First-principles data

When lanthanum- and scandium-doped Pca2_1 ZrO2 with the two dopants on 3.12% and 3.12% of the cation sites respectively and 1.56% of the O sites vacant for charge compensation (stress-free, one quasi-random Zr30LaScO63 cell, lowest unconstrained path found for polarization reversal in 32 formula units) is calculated with HSE06 on r2SCAN+rVV10 geometries, the computed E_gap (at the transition state) is 5.2 eV.

When t-phase Hf0.5Zr0.5O2 (space group P42/nmc) with 6.25 cation% Zn and 6.25 cation% W (stress-free, one quasi-random Hf14Zr14Zn2W2O64 cell) is calculated with HSE06 on r2SCAN+rVV10 geometries (remark: not checked against measurements), the computed E_gap (counting any defect levels) is 4.3 eV.

When yttrium and titanium co-doped monoclinic HfO2 (P21/c) on 12.5% and 6.25% of cation sites respectively, with 3.12% of O sites vacant for charge compensation (stress-free, one quasi-random Hf26Y4Ti2O62 cell) is calculated with HSE06 on r2SCAN+rVV10 geometries (remark: not checked against measurements), the computed E_gap (counting any defect levels) is 4.5 eV.

When polar orthorhombic (Pca21) Hf0.75Zr0.25O2 with La on 12.5% of the cation sites and compensating vacancies on 3.12% of the O sites (stress-free, one quasi-random Hf21Zr7La4O62 cell, uniform polarization reversal with the polar and spacer layers swapping roles) is calculated with HSE06 on r2SCAN+rVV10 geometries (remark: the band's highest image may be no saddle), the computed E_gap (at the transition state) is 4.9 eV.

We ran DFT (LDA) on an AbC BcA parallel bilayer, CdI2-type ZnBr2 on HfSe2 (sites lettered from the bottom, anions in capitals, strained to a common lattice) (remark: not checked against measurements) and found that its computed E_gap is 0.2 eV.

When ZnO in the flat-layer P6_3/mmc-type hexagonal structure (planarity imposed), 8.33% of cation sites occupied by Be (clamped to the wurtzite phase's (0001) plane at +3% biaxial strain, one quasi-random Zn44Be4O48 cell) is calculated with HSE06 on r2SCAN+rVV10 geometries (remark: this method missed its lab check), the computed E_gap (counting any defect levels) is 3.0 eV.

When Al0.67Sc0.33N in the flat-layer P6_3/mmc-type hexagonal structure (planarity imposed), 16.7% of cation sites occupied by Y (clamped to the wurtzite phase's (0001) plane at -2% biaxial strain, one quasi-random Al24Sc16Y8N48 cell) is calculated with HSE06 on r2SCAN+rVV10 geometries (remark: this method missed its lab check), the computed E_gap (counting any defect levels) is 2.0 eV.

When rock salt Al0.67Sc0.33N with P on 2.08% of the anion sites (stress-free, one quasi-random Al32Sc16PN47 cell) is calculated with DFT (LDA) (remark: the same calculation in HSE06 missed its lab check), the computed E_gap (counting any defect levels) is 1.1 eV.

We ran r2SCAN+rVV10 on perovskite-type RbNbO3 (Amm2) (remark: this method missed its lab check; the perovskite cell is probably only metastable; one mode may be slightly unstable) and found that its computed E_gap is 2.6 eV.

We ran r2SCAN+rVV10 on polar Pca2₁ orthorhombic ZrO2 (clamped to the polar phase's (011) plane at 0% biaxial strain, in its own lowest orientation) (remark: not checked against measurements) and found that its computed E_gap is 4.4 eV.

When a van der Waals bilayer of MoSSe in AbA BcB registry with the Se sides of its two Se-Mo-S layers facing each other (under a vertical pressure of 1 GPa, sites lettered from the bottom, anions in capitals) is calculated with HSE06 on r2SCAN+rVV10 geometries (remark: not checked against measurements), the computed E_gap is 1.8 eV.

We ran DFT-HSE06 on polar orthorhombic Hf0.75Zr0.25O2 with Ti substituting for 3.12% of the cations (stress-free, one quasi-random Hf23Zr8TiO64 cell) (remark: not checked against measurements) and found that its computed E_gap (counting any defect levels) is 4.8 eV.